Calculated properties

- Au<sub>6</sub>Ga<sub>3</sub>Rh<sub>2</sub> (Immm), NM calculation: DFT (r2SCAN) shear modulus 38 GPa, Young's modulus 105 GPa
- GeTe<sub>5</sub>Tl<sub>2</sub> (P4/mbm): r²SCAN+rVV10 shear modulus 12 GPa, Young's modulus 32 GPa
- Br<sub>6</sub>NaU<sub>2</sub> (P-3): r²SCAN+rVV10 shear modulus 16 GPa, Young's modulus 42 GPa
- NiPTi (P-62m): DFT (r2SCAN) shear modulus 112 GPa, Young's modulus 282 GPa
- CuGa<sub>2</sub>Hf<sub>6</sub> (P-62m): DFT (r2SCAN) shear modulus 71 GPa, Young's modulus 180 GPa
- BiF<sub>4</sub>Na (P3): r²SCAN+rVV10 shear modulus 35 GPa, Young's modulus 92 GPa
- Ag<sub>2</sub>CsSb (I4<sub>1</sub>/amd): DFT (r2SCAN) shear modulus 5 GPa, Young's modulus 15 GPa
- F<sub>4</sub>Pd (R-3): DFT (r2SCAN) shear modulus 25 GPa, Young's modulus 63 GPa
- LiNaTe (Pnma): DFT (r2SCAN) shear modulus 17 GPa, Young's modulus 42 GPa
- Ga<sub>3</sub>H<sub>11</sub>Na<sub>2</sub> (Pm): DFT (r2SCAN) shear modulus 5.4 GPa, Young's modulus 13 GPa
- Gd<sub>2</sub>O<sub>6</sub>S (C2/c): DFT (r2SCAN) shear modulus 51 GPa, Young's modulus 135 GPa
- K<sub>3</sub>O<sub>10</sub>Sc<sub>3</sub>Zr<sub>2</sub> (Ama2): r²SCAN+rVV10 shear modulus 40 GPa, Young's modulus 103 GPa